Computed values

1. HCOO adsorbed on Mo(110) precovered with 1.7 C6H6 per nm², 1.75 nm² cell: RPBE//rev-vdW-DF2 (remark: the same calculation in rev-vdW-DF2 missed its lab check on clean surfaces; the clean surface's cell may differ in width) E_ads − E_ads(clean surface), positive if weaker 0.14 eV
2. HI adsorbed on Ru(0001) precovered with 9.8 CO per nm², 1.02 nm² cell: r²SCAN+rVV10//rev-vdW-DF2 (remark: the same calculation in rev-vdW-DF2 missed its lab check on clean surfaces; an adsorbed state may be short-lived) E_ads − E_ads(clean surface), positive if weaker 0.11 eV
3. OH* on Rh(111) at an EtCp precoverage of 1.9 nm⁻², in-plane cell area 1.57 nm²: RPBE//rev-vdW-DF2 (remark: the same calculation in rev-vdW-DF2 missed its lab check on clean surfaces; the clean surface's cell may differ in width) E_ads − E_ads(clean surface), positive if weaker -0.01 eV
4. SiH3SiH2 adsorbed on the Si-terminated Mo3Si(110) surface pre-covered by 7.4 Br nm⁻², in-plane cell area 1.35 nm²: optB88-vdW//rev-vdW-DF2 (remark: the same calculation in rev-vdW-DF2 missed its lab check on clean surfaces; the layer rearranges into a higher form than its reference, and a lower one may exist; an adsorbed state may be short-lived; an adsorbate has partly split) E_ads − E_ads(clean surface), positive if weaker 1.86 eV
5. NH2 adsorbed on the (211) face of iridium with an existing adlayer of 1.6 acac/nm², 1.82 nm² cell, acac: acetylacetonate: optB88-vdW//rev-vdW-DF2 (remark: the same calculation in rev-vdW-DF2 missed its lab check on clean surfaces; the layer has a lower arrangement that the search missed; the search may have missed a lower arrangement of the layer; the clean surface's cell may differ in width) E_ads − E_ads(clean surface), positive if weaker 0.14 eV
6. SiCl4 adsorbate on Co/Si-terminated CoSi(100) with a preadsorbed iPr-dad density of 0.6 nm⁻², 1.56 nm² cell, iPr-dad: 1,4-diisopropyl-1,4-diazabutadiene: optB88-vdW//rev-vdW-DF2 (remark: the same calculation in rev-vdW-DF2 missed its lab check on clean surfaces; the clean surface's cell may differ in width) E_ads − E_ads(clean surface), positive if weaker -0.10 eV